Calculated properties

Q: What does LAK on r²SCAN geometries give for an O atom (bonded to 1 In and 2 Ga; 2.25 Å from the defect) at interstitial H (charge +1; as a hydroxyl; nearest metals Ga at 2.4 Å, Ga at 2.5 Å, Zn at 2.7 Å, Ga at 3.0 Å and Ga at 3.1 Å) in glassy InGaZnO4 (remark: such values missed their lab check; a learned potential made the glass)?
A: The ¹⁷O quadrupole coupling constant (C_Q) is 3.25 MHz.

Q: What does ωB97M-V//r²SCAN+rVV10 give for Hf(OMe)4 adsorbed on amorphous SiO2 with 4.1 OH per nm² (molecularly adsorbed at 0.69 per nm²) (remark: the same calculation in r2SCAN+rVV10 missed its lab check; one small patch, and a learned potential made the glass; counts from the monomer, though the vapour can be largely dimers; the surface is metastable, as it has a lower form)?
A: The adsorption energy, negative when adsorption is favourable is -1.44 eV.